Relaxed structures from a DFT study of the aqueous cleavage of the Sn-O bond of Sn(OH)3-OSn(OH)3 (a cluster model of SnO2) by HF2⁻; 3 further explicit waters

They can include metastable forms and fragments. Learned potentials proposed many of the starting structures.

An intermediate (2 F, 13 H, 10 O and 2 Sn atoms, charge -1, singlet), relaxed in B3LYP-D4 in a continuum of water:
27
pbc="F F F"
O 0.061 2.063 1.413
Sn 1.57 0.683 0.589
O 2.222 0.208 2.45
O 2.58 -0.731 -0.479
O -0.087 -0.631 0.74
Sn -2.102 -0.656 -0.021
O -1.695 -2.43 -0.94
O -2.261 1.157 0.941
O -1.508 0.343 -1.739
F -2.62 -1.606 1.688
F -4.046 -0.623 -0.579
O 0.779 1.276 -1.349
O 0.922 -2.458 -1.923
O 2.81 2.263 0.357
H 0.16 2.973 1.087
H 0.749 2.239 -1.472
H 3.14 -1.257 0.113
H -1.916 -3.181 -0.366
H 1.64 -0.451 2.859
H -0.915 1.769 1.22
H 1.465 -1.842 -1.38
H 0.019 -2.438 -1.531
H -1.5 -0.249 -2.508
H 0.248 -1.543 0.764
H -0.181 0.903 -1.561
H -2.816 1.775 0.44
H 3.28 2.445 1.186

An intermediate (2 F, 13 H, 10 O and 2 Sn atoms, charge -1, singlet), relaxed in B3LYP-D4 in a continuum of water:
27
pbc="F F F"
O -2.909 0.182 -2.43
Sn -1.579 -0.208 -0.955
O -3.128 -0.542 0.3
O -1.46 1.891 -0.353
O -0.216 -0.636 0.631
Sn 1.472 0.306 1.473
O 2.074 0.747 -0.632
O 0.365 2.046 1.352
O 3.159 1.237 2.133
F 0.719 -0.067 3.315
F -0.405 -3.232 0.542
O 0.09 0.116 -2.112
O 2.423 -1.481 1.329
O -1.468 -2.332 -1.384
H 0.932 2.822 1.217
H -2.799 -0.701 1.198
H -2.292 2.217 0.029
H 2.854 0.235 -0.904
H -0.984 -2.838 -0.545
H 2.976 2.156 2.384
H -2.458 0.407 -3.259
H 1.321 0.507 -1.289
H -0.083 0.751 -2.825
H -0.949 -2.526 -2.182
H 3.242 -1.46 1.847
H -0.714 2.031 0.369
H -0.185 -1.628 0.754

The products' complex (2 F, 13 H, 10 O and 2 Sn atoms, charge -1, singlet), relaxed in B3LYP-D4 in a continuum of water:
27
pbc="F F F"
O -3.569 -1.122 -0.261
Sn -2.149 -0.044 0.727
O -3.213 1.637 1.192
O -0.727 -1.69 0.363
O -0.461 0.939 1.747
Sn 2.635 0.173 -0.63
O 1.612 1.588 0.439
O 3.449 -1.281 -1.787
O 0.89 0.143 -1.974
F 4.255 0.341 0.569
F 3.369 1.632 -1.831
O 1.752 -1.226 0.596
O -2.45 -1.016 2.487
O -1.363 0.754 -1.007
H -3.615 -0.836 -1.187
H 0.287 -1.486 0.443
H -0.857 -2.11 -0.503
H 1.485 2.408 -0.062
H -4.098 1.583 0.799
H -0.031 0.381 -1.556
H -0.151 0.457 2.53
H -3.011 -0.471 3.06
H 0.782 -0.693 -2.457
H -1.495 1.715 -1.038
H 2.227 -2.07 0.569
H 4.076 -0.898 -2.42
H 0.374 1.191 1.191

The reactants' complex (2 F, 13 H, 10 O and 2 Sn atoms, charge -1, singlet), relaxed in B3LYP-D4 in a continuum of water:
27
pbc="F F F"
O -0.677 -1.94 -2.607
Sn -1.111 -1.251 -0.745
O -1.547 -2.996 0.192
O -1.365 -0.373 1.229
O -0.479 0.716 -1.27
Sn 0.795 2.197 -0.405
O -0.512 2.09 1.132
O 2.089 3.509 0.453
O 2.205 0.758 -0.484
F -0.312 -1.653 3.212
F 1.452 -2.591 2.11
O 0.999 -1.542 -0.221
O 0.324 3.267 -2.029
O -2.988 -0.668 -1.25
H 1.654 4.355 0.648
H -1.459 -3.733 -0.432
H -1.058 0.586 1.297
H -0.157 2.511 1.932
H 0.829 4.096 -2.04
H 2.992 0.988 0.037
H 0.254 -2.204 -2.663
H 1.55 -0.7 -0.279
H 1.18 -1.959 0.669
H 0.583 -2.142 2.691
H -0.967 -0.87 2.001
H -3.63 -1.337 -0.966
H -0.643 0.885 -2.212

An intermediate (2 F, 13 H, 10 O and 2 Sn atoms, charge -1, singlet), relaxed in B3LYP-D4 in a continuum of water:
27
pbc="F F F"
O 0.411 2.797 2.149
Sn -0.41 1.472 0.847
O 1.693 0.704 0.857
O -2.271 2.247 1.148
O -1.052 -0.124 -0.16
Sn -0.251 -1.239 -1.606
O 0.512 -2.291 -3.167
O 0.331 0.649 -2.674
O 1.635 -1.242 -0.745
F -2.036 -1.234 -2.584
F -0.762 -2.93 -0.556
O 0.091 2.475 -0.898
O -0.361 -2.476 2.07
O -0.639 0.1 2.632
H -0.273 3.411 2.46
H 1.992 0.407 1.731
H -0.512 -2.663 1.112
H -0.182 -2.437 -3.828
H -0.206 0.857 -3.456
H 2.339 -1.273 -1.411
H -2.925 1.74 0.642
H -0.045 0.308 3.373
H 0.254 1.45 -2.031
H 0.544 -2.776 2.244
H 1.768 -0.109 0.22
H 0.862 3.053 -0.785
H -0.505 -0.875 2.415
